## RhAl (Pm-3m), interstitial He, most stable site, He taken from He gas
RPBE on rescaled r2SCAN geometries results
remark: not checked against measurements
E_sol (no ZPE): 5.40 eV
energy of dissolution (r2SCAN ZPVE included): 5.53 eV

## GaN(10-10), with one F on each top Ga and one H on each top N, surface N atom (bonded to 3 Ga; accepting an H bond from N; 1.6 Å below the adsorbate-free surface's top heavy atom) beside reacted Hf(NMe2)4 (turned into C8H25HfN4 (with H from the slab, on F)), coverage 1.01 per nm²
PBEsol ΔSCF on r2SCAN+rVV10 geometries results
remark: its lab check passed, but had no case like this; other products may be lower
BE(N 1s) relative to E_vac of the surface prior to adsorption (single-line experimental calibration): 402.91 eV
N 1s binding energy shift relative to the substrate peak: -0.93 eV

## amorphous phase of In-Ga-Zn-O with 2:1:1 cation stoichiometry, O atom (bonded to 3 In and 1 Zn; 2.67 Å from the defect) at interstitial H (charge +1; as a hydroxyl; nearest metals Ga at 2.3 Å, In at 2.6 Å, In at 2.8 Å, Ga at 3.1 Å and In at 3.2 Å)
LAK on r2SCAN geometries results
remark: such values missed their lab check; a learned potential made the glass; includes a lasting rearrangement of the glass
C_Q(¹⁷O): -1.81 MHz

## 7 at.% F-doped silica glass (SiOF) modeled as Si36F8O68, reaction Si-O + H2S → Si-SH + H-O of one molecule with one Si-O bond, at one 1.61 Å bond picked as typical, with the attacked Si bonded to 4 O, and the leaving O to 2 Si at an angle of 168° to the bond
transition-state theory on r2SCAN+rVV10 results
remark: not checked against measurements; the glass is a bond-switching model; rough, as the saddle's unstable mode wasn't resolved; no tunnelling or back reaction
decadic logarithm of the kinetic prefactor in s⁻¹ with the zero-point vibrational term at 25 °C: 11.7
base-10 logarithm of the unimolecular rate constant in s⁻¹ for reaction of the pre-reactive complex at 400 °C: -3.2
log10 of the number of reactions per bond per second at 400 °C when equilibrated with the gas at 1 bar: -12.5
decadic logarithm of the kinetic prefactor in s⁻¹ with the zero-point vibrational term at 400 °C: 11.7
base-10 logarithm of the unimolecular rate constant in s⁻¹ for reaction of the pre-reactive complex at 900 °C: 3.2
log10 of the number of reactions per bond per second at 900 °C when equilibrated with the gas at 1 bar: -5.2

## gaseous WCl5(NiPr2), name: pentachloro(diisopropylamido)tungsten
G0W0@ωB97X-D3(BJ)//ωB97X-D3(BJ) results
remark: not checked against measurements
BE of occupied level 7 (levels counted from the highest, degeneracies grouped): 12.6 eV
BE of occupied level 8 (levels counted from the highest, degeneracies grouped): 12.6 eV
BE of occupied level 9 (levels counted from the highest, degeneracies grouped): 12.9 eV
BE of occupied level 10 (levels counted from the highest, degeneracies grouped): 13.3 eV
BE of occupied level 11 (levels counted from the highest, degeneracies grouped): 13.3 eV
BE of occupied level 12 (levels counted from the highest, degeneracies grouped): 13.8 eV

## lone N ad-atom on Mo(211)
transition-state theory on RPBE with r2SCAN+rVV10's prefactor results
remark: the same calculation in r2SCAN+rVV10 missed its lab check on barriers
adatom hop rate per path along the easy diffusion direction at 25 °C: 43 s⁻¹
adatom hop rate per path along the easy diffusion direction at 100 °C: 8200 s⁻¹
adatom hop rate per path along the easy diffusion direction at 250 °C: 3.3e+06 s⁻¹
adatom hop rate per path along the easy diffusion direction at 400 °C: 9.2e+07 s⁻¹

## amorphous In-Zn oxide (In:Zn = 1:5), Zn atom (bonded to 3 O and 1 H; to 4 O without the defect; 1.89 Å from the defect) at an O vacancy holding one H (charge +1; as H on metal; the missing O was bonded to 4 Zn; nearest metals Zn at 1.9 Å, Zn at 1.9 Å, Zn at 2.1 Å, Zn at 2.6 Å and Zn at 3.2 Å)
HSE06 on r2SCAN geometries results
remark: such values missed their lab check; a learned potential made the glass
⁶⁷Zn quadrupolar coupling constant C_Q: 26.3 MHz

## amorphous InGaZnO4 with 6.9 OH per nm², band of the rock of CH3 bonded to Si (mixed with the antisymmetric Si-C stretch of CH3 bonded to Si; the 2nd highest in wavenumber of 3 such; 2 modes per cell) at the reacting site after the step O-H* + SiMe3(NMe2) → O-SiMe3* + HNMe2, 1.2 nm² cell
rev-vdW-DF2 results
remark: such values missed their lab check in r2SCAN+rVV10; one small patch, and a learned potential made the glass; the product may have lower forms
ω_harm (intensity-weighted mean): 733 cm^-1

## supported Rh_6 cluster on bare m-ZrO2(-111), lowest form found, unreacted with the surface
DFT (PBEsol) results
remark: the same calculation in r2SCAN+rVV10 missed its lab check; rests on an intact structure that is metastable against reacting with the surface
average adatom–adatom binding energy per atom of the cluster, isolated-adatom reference (positive = attractive): 1.42 eV
E_(N−1) + E_1 − E_N (adsorbed clusters and isolated adatom): 1.74 eV

## ordered Mg0.25Zn0.75Se (P-43m, #215), Y substitutional on Zn (Y_Zn), an ordered alloy
HSE06 hybrid DFT results
shortest Y–Se separation, defect charge +1: 2.69 angstrom
Y displacement from the ideal lattice site, charge state +1: 0.02 angstrom

## Cu(100) (clean surface), ordered monolayer of the phosphonic acid C6H2F5O3P (R-PO(OH)2 → RPO3H* + ½ H2, R = pentafluorophenyl), 3.16 molecules per nm², 2 per cell
BEEF-vdW on rev-vdW-DF2 geometries results
remark: this kind of calculation missed its lab check; such changes were mostly too negative
work function shift relative to the uncoated surface: 0.13 eV

## a free-standing (001) film of 2 cation layers cut from monoclinic (P21/c) Hf0.5Zr0.5O2, Hf and Zr in alternate planes, with 2 H2O taken up on each face per 27 Å² cell
one-shot HSE06 on r2SCAN+rVV10 orbitals and geometries results
remark: the same calculation in r2SCAN+rVV10 missed its lab check
E_surf (mean of both faces, relative to the crystal and free H2O at 0 K): 0.03 J m-2

## Pbcn SnO2 (110) slab model (α-PbO2 prototype, 2 cation layers, no substrate), indexed on a 4.7 × 5.7 × 5.2 Å cell, bare
r2SCAN+rVV10 results
remark: not checked against measurements
E_surf (mean of both faces): 1.63 J m-2
formation energy from the bulk rutile polymorph (P42/mnm): 1029.4 meV per cation
total energy of the uncleaved crystal relative to that of bulk rutile (space group P42/mnm): 41.3 meV per cation
absolute difference in E_vac between the top and bottom surfaces: 0.00 eV

## A-type La2O3, Cu substitutional on La (Cu_La), charge -1, spin 1/2, about Cs symmetry
PBEsol on HSE06 geometries results
total net spin on copper atoms: 0.52 electrons
total net spin on lanthanum atoms: 0.02 electrons
total net spin on oxygen atoms: 0.46 electrons

## aqueous cleavage of the Ti-N bond of Ti(OOH)(OH)2-NHTi(OH)3 (a cluster model of titanium nitride in peroxide) by HF2⁻, 3 further explicit waters, etchant at 1 mol/L, a path on which the metal first binds the new group
ωB97M-V/SMD//B3LYP-D4 results
remark: this method missed its lab check; includes the metal's uptake of water; the metal may hold too few waters; forms with a further bridge, which can be much lower, were left out
E_el(reactant complex) − E_el(separated reactants): -97.9 kJ/mol
electronic energy of the first transition state (Ti-F bond formation) relative to the separated reactants: -94.8 kJ/mol
electronic energy of the uncleaved intermediate with a new non-water group attached to the metal, relative to the sum of the isolated reactant energies: -133.8 kJ/mol
electronic energy of the product complex relative to the isolated reactants: -205.7 kJ/mol

## diamond(111), with one H on each top C atom, after replacing 13.7 H per nm² by Cl, 0.88 nm² cell
r2SCAN+rVV10 results
remark: this coverage is unstable against its neighbours, or a lower structure was missed
initial-state mean Bader charge of the surface carbon atoms that go on to bond 1 added Cl: 0.02 e
mean QTAIM (Bader) atomic charge of surface C in the modified surface, 1 added Cl attached: 0.12 e
initial mean bond distance to back-bonded C neighbors, intact bonds, for surface C that takes up 1 added Cl: 1.532 angstrom
average backbond length to C after the modification for surface C bound to 1 of the added Cl (intact backbonds only): 1.541 angstrom

## H at an interstitial site in amorphous In-W oxide (In:W = 5:1 at. ratio), charge +1, as a hydroxyl whose O is bonded to In at 2.21 Å, In at 2.23 Å, In at 2.24 Å, with the next O 1.57 Å from H
r2SCAN meta-GGA results
remark: a learned potential made the glass; this method's wavenumbers just missed their lab check
O-H stretching mode frequency (harmonic): 3064 cm^-1
O–H bond distance: 0.996 angstrom
net charge on H by Bader partitioning: 0.61 e

## β-Ga2O3 (C2/m), Be on Ga's site next to interstitial H, charge +1, spin 1/2, on the Ga site with 4 O at a mean 1.84 Å, about C1 symmetry, nucleus: H with 1 O at 0.97 Å, part of the defect, 3.14 Å from the atom with the most spin
HSE06 hybrid DFT results
¹H isotropic hyperfine coupling constant: -0.48 MHz
¹H anisotropic hyperfine constant b (A∥ = a + 2b): 1.97 MHz
net unpaired spin inside the atomic Voronoi polyhedron: 0.001 electrons

## H3PO4-promoted Si–N hydrolysis of the silicon nitride model cluster Si(NHSiH3)2(NH2)-NH2 in water, 3 further explicit waters, etchant at 1 mol/L, associative path
r2SCAN-D4/SMD//B3LYP-D4 results
remark: this method missed its lab check; the change with temperature is unreliable; another of the molecules may react from a side branch more easily; ωB97M-V's Si-N barriers are far below those from measured etch rates
log₁₀(k_TST/s⁻¹) per bond (80 °C, [etchant] = 1 M): 5.6
log₁₀(k_TST/s⁻¹) per bond (160 °C, [etchant] = 1 M): 6.8

## adsorbate-free Rh (111) facet, surface Rh atom (bonded to 9 Rh, and to W of the adsorbate; 0.1 Å above the adsorbate-free surface's top heavy atom; one of 2 alike) beside the adsorbed product of the step WCl4* → WCl3* + Cl* (earlier: WCl5 dissociates at its bond to Cl), coverage 1.01 per nm²
r2SCAN+rVV10 results
remark: the product may have lower forms
shortest Rh-Rh bond distance: 2.58 angstrom
maximum Rh–Rh bond length: 2.90 angstrom
length of the Rh-W bond to the adsorbed species: 2.35 angstrom

## monoclinic HfO2, Sr substitutional on Hf next to a F interstitial defect (Sr_Hf–F_i), in its lowest form at each charge
r2SCAN meta-GGA results
remark: not checked against measurements
defect relaxation volume in charge state -3 at E_F = E_VBM: 20.1 Å3
ΔV_rel (q = -3, E_F = E_C): 17.5 Å3
strain derivative of the defect formation energy, dE_f/dε, for biaxial tension in the (001) plane, q = -3, E_F at the VBM: -270 meV/%
dE_f/dε (uniaxial stress ∥ [100], tensile ε > 0, q = -3, E_F = E_VBM): -176 meV/%

## free-standing Hf0.5Zr0.5O2 slab (parent phase: tetragonal P42/nmc, orientation: (101), cation layers: 6), indexed on a 3.6 × 3.6 × 5.2 Å cell, Hf and Zr in alternate planes, bare, doped with 2 Sc for Hf and 1 O vacancy per 45 Å² cell, dopants in the middle layers
one-shot HSE06 on r2SCAN+rVV10 orbitals and geometries results
remark: not checked against measurements; the doped film is only metastable; the k-mesh can miss a band edge
ionisation energy I measured to the upper of the slab's two vacuum levels: 7.89 eV
IE (lower-E_vac face): 7.52 eV
electron affinity (E_vac − E_C), higher-E_vac face: 2.42 eV
lower-vacuum-level-side electron affinity: 2.05 eV
theoretical VBM–CBM gap (counting any surface states): 5.47 eV

## α-cristobalite SiO2(101) with 4.9 single silanols per nm², P atom (in C2H6O3P; bonded to 3 O, and to O of the surface) of the adsorbed product of the step O-H* + PO(OMe)3 → O-PO(OMe)2* + MeOH, coverage 0.61 per nm²
r2SCAN on r2SCAN+rVV10 geometries results
remark: the product may have lower forms
Bader atomic charge q(P) in the electronic ground state: 3.75 e
Q_Bader of P (final state, incl. core-hole charge): 3.54 e
change in adsorbate Bader electron population from the ground state to the core-hole state (overestimates electron transfer): 0.33

## silicon (100) surface (2×1) whose dimers each carry one hydrogen atom and one OH group, with all the groups on the same side of the row, C atom (in a molecule with no bond to the surface; bonded to 2 H, N and C; one of 3 alike) of intact adsorbed NEt3, coverage 0.85 per nm²
PBEsol ΔSCF on r2SCAN+rVV10 geometries results
remark: not checked against measurements; the surface is metastable, as it has a lower form
core-level C 1s binding-energy shift (relative to C bonded to 2 H, N and C in gaseous NEt3): -0.60 eV